DFT results

[DFT (r2SCAN)] Heusler YPd₂Sn: bulk modulus B_0 = 118 GPa
[DFT (r2SCAN)] CsAgNpS₃ (Cmcm): bulk modulus B_0 = 33 GPa
[DFT-PBE] MgB₁₂S₆ (R3̄m), spin-restricted: bulk modulus B_0 = 120 GPa
[r2SCAN+rVV10] sodium ozonide (NaO₃) (Imm2): bulk modulus B_0 = 32 GPa
[DFT (r2SCAN)] La2ZnBi4 (P-4m2): bulk modulus B_0 = 54 GPa
[DFT (r2SCAN)] CsHgF₃ (P6₃/mmc), spin-restricted: bulk modulus B_0 = 33 GPa
[r2SCAN+rVV10] BeMnGeTe₄ (I4̄): bulk modulus B_0 = 34 GPa
[DFT (r2SCAN)] TiMo₃Sn (R3m), spin-restricted: bulk modulus B_0 = 206 GPa
[r2SCAN+rVV10] Ba₂MgBiN (P4/mmm): bulk modulus B_0 = 48 GPa
[DFT-PBE] sodium orthothiosilicate (Na₄SiS₄) (P4̄2₁c): bulk modulus B_0 = 18 GPa
[DFT (r2SCAN)] PbGd₂O₂ (I4/mmm): bulk modulus B_0 = 63 GPa
[DFT (r2SCAN)] VMnBe4 (F-43m): bulk modulus B_0 = 120 GPa
[DFT-PBE] Na2PtO2 (Immm): bulk modulus B_0 = 70 GPa
[DFT (r2SCAN)] Ba2ZnN2 (I4/mmm): bulk modulus B_0 = 58 GPa
[DFT (r2SCAN)] Ca2Mg3Zn3Ge3 (P-62m): bulk modulus B_0 = 58 GPa
[r2SCAN+rVV10] K₃Ag₃As₂ (R3̄m): bulk modulus B_0 = 29 GPa
[DFT-PBE] Pt₂Al (Pnma): bulk modulus B_0 = 205 GPa
[DFT (r2SCAN)] sodium molybdate (Na₂MoO₄) (I4̄2d): bulk modulus B_0 = 32 GPa
[r2SCAN+rVV10] Ba₃Sn₂O₅(OH)₄ (P1̄): bulk modulus B_0 = 94 GPa
[r2SCAN+rVV10] KHgAs (P6₃/mmc): bulk modulus B_0 = 32 GPa
[DFT (r2SCAN)] lithium tetrafluoroaluminate (LiAlF₄) (P2₁/c): bulk modulus B_0 = 75 GPa
[r2SCAN+rVV10] K₃Au₃As₂ (R3̄m): bulk modulus B_0 = 29 GPa
[DFT (r2SCAN)] SrCaGa₄H₄ (P3̄m1): bulk modulus B_0 = 52 GPa
[DFT (r2SCAN)] B20 PdGa: bulk modulus B_0 = 148 GPa
[DFT (r2SCAN)] Ag₅PS₄Cl₂ (Amm2): bulk modulus B_0 = 50 GPa
[DFT (r2SCAN)] W₆FeP₂ (P4̄m2): bulk modulus B_0 = 273 GPa
[DFT (r2SCAN)] LiRhAl₂ (Fm3̄m): bulk modulus B_0 = 130 GPa
[DFT-PBE] EuNi2Ru2B4 (P42mc): bulk modulus B_0 = 208 GPa
[DFT (r2SCAN)] MoCr₂Co₂Be₁₈ (Fd3̄m): bulk modulus B_0 = 146 GPa
[DFT (r2SCAN)] PdSn₂ (Fm3̄m): bulk modulus B_0 = 90 GPa
[DFT (r2SCAN)] sodium tetrachloromercurate (Na₂HgCl₄) (Imma): bulk modulus B_0 = 20 GPa
[DFT (r2SCAN)] VMn₂Zn (Fm3̄m): bulk modulus B_0 = 94 GPa